Calculated properties

* In3GaN3Sb (P3m1): SCAN+rVV10 volume 18.4 Å³/atom
* P$_4$S$_9$ (P2$_1$/c), under uniaxial strain of +2% in the [100] direction, other dimensions fixed: rVV10 (remark: doubtful) conduction-band effective mass 1.67 m₀